DFT results

At the DFT (r2SCAN) level, the (0001) surface of Zr3Co [P-3m1] shows a surface energy of 1.47 J/m2.

According to DFT (r2SCAN), the CdMg15N24Ta8(010) surface [P1] has a surface energy of 1.29 J/m2.